Simulation summary

Task: estimate the DFT (LDA) result for a slab model of the (11-20) surface of WTi2VC4 (roughly 8 angstroms thick).
Answer: electron work function 4.22 eV

Q: What does HSE12s give for the hexagonal Pt2SnBi (11-20) surface (space group #187) (slab thickness = 10.6 Å)?
A: The electron work function is 4.55 eV.

Q: What does DFT (r2SCAN) give for the monoclinic Ta8Nb3 (110) surface (space group #12) (slab thickness = 8.9 Å)?
A: The electron work function is 4.10 eV.

Task: estimate the DFT (r2SCAN) result for a Ti dopant on an In site (Ti_In) in a sheet of InSbSe3 (substitution level 1/4) (remark: doubtful).
Answer: electron work function 5.07 eV

Task: estimate the hybrid DFT (HSE06) result for the tetragonal Co3Al2Si (110) surface (space group #123) (slab thickness = 5.9 Å) (remark: doubtful: the result may owe much to the strain of another method's geometry).
Answer: electron work function 4.49 eV

Task: estimate the DFT (r2SCAN) result for the (10-10) surface of Pt8Ag (space group P-31m) (8.3 Å film).
Answer: electron work function 5.31 eV

Task: estimate the DFT-PBEsol result for the monoclinic Sc5HfN6 (010) surface (space group #12) (slab thickness = 9.5 Å).
Answer: electron work function 2.49 eV

Q: What does DFT (r2SCAN) give for the rhombohedral LaAg2Zn (10-10) surface (space group #166) (slab thickness = 7.9 Å)?
A: The electron work function is 3.27 eV.